First-principles data

Calculations on substitutional lead on the carbon site in 4H-SiC (4H structure, h site of the C sublattice, charge-neutral defect) with PBEsol (partly with r2SCAN force constants) + T-matrix (remark: not checked against measurements; from a small supercell, whose images affect the defect strongly) yield a resonant frequency of phonon–defect scattering of 2.8 THz.